Simulation summary

Compound	Space group	Method	Remark	Heat of formation [eV per atom]
monoclinic Cu2NiTi	P21/m, monoclinic	HSE06	doubtful: it includes the strain energy of another functional's geometry	-0.10
trigonal Ni2PdCo3	P3m1, trigonal	SOGGA	doubtful: it includes the strain energy of another functional's geometry	0.08
tetragonal TaTi2Sb	P4/mmm, tetragonal	SOGGA	doubtful: it includes the strain energy of another functional's geometry	-0.38
Li2CaGe	Fm-3m	r2SCAN	-	-0.49